Computed values

transition-state theory on HSE06-D3(BJ)//r2SCAN+rVV10 gives the reaction Ga(C2H5)2* → GaC2H5* + H* + C2H4(g) (β-hydride elimination; the group's β H atom goes to a surface Si atom that is three or more bonds from its site) at the two atoms of one dimer (Si-Ga(C2H5)2 and Si-H) on otherwise bare Si(001)-(2×1) (2.36 nm² supercell) (remark: not checked against measurements; the surface rearranged as it relaxed) a common logarithm of the rate constant in s⁻¹ for going from the path's initial state over the barrier at 400 °C of 8.8, a common logarithm of the rate constant in s⁻¹ for going from the path's initial state over the barrier at 600 °C of 9.6, a common logarithm of the rate constant in s⁻¹ for going from the path's initial state over the barrier at 800 °C of 10.1 and a common logarithm of the rate constant in s⁻¹ for going from the path's initial state over the barrier at 1000 °C of 10.5.
transition-state theory on rev-vdW-DF2//r2SCAN+rVV10 predicts that the reaction O-Sn(NMe2)3* + OH → O-Sn(NMe2)2(OH)* + NMe2 (ligand's substitution by a radical; following O-H* + Sn(NMe2)4 → O-Sn(NMe2)3* + HNMe2; the grafted Sn is bonded to one O of the surface) on α-cristobalite SiO<sub>2</sub>(101) terminated by 4.9 non-geminal single silanol groups per nm² (1.63 nm² supercell) (remark: not checked against measurements; an electron probably moves on adsorption; the products lie above the transition state; the saddle may be that of another motion; the surface has already gained unpaired spins) has a common logarithm of the rate constant in s⁻¹ for the adsorbed reactant to cross the barrier at 100 °C of 8.3, a common logarithm of the rate constant in s⁻¹ for the adsorbed reactant to cross the barrier at 200 °C of 9.2, a common logarithm of the rate constant in s⁻¹ for the adsorbed reactant to cross the barrier at 300 °C of 9.8 and a common logarithm of the rate constant in s⁻¹ for the adsorbed reactant to cross the barrier at 400 °C of 10.2.
transition-state theory on HSE06-D3(BJ)//r2SCAN+rVV10 with a ωB97M-V cluster correction gives the reaction CH3* + H* → CH4(g) (recombinative desorption) at neighbouring atoms of two dimers in one row (Si-CH3 and Ge-H) on otherwise H-covered Si(001)-2×1 (2.36 nm² cell) (remark: r2SCAN+rVV10 missed its lab check on barriers; a state with two lone dangling bonds may have a lower, spin-polarized form) a log10 of the rate coefficient for crossing the barrier, in s⁻¹, at 400 °C of -9.4, a log10 of the rate coefficient for crossing the barrier, in s⁻¹, at 600 °C of -4.2, a log10 of the rate coefficient for crossing the barrier, in s⁻¹, at 800 °C of -0.9 and a log10 of the rate coefficient for crossing the barrier, in s⁻¹, at 1000 °C of 1.3.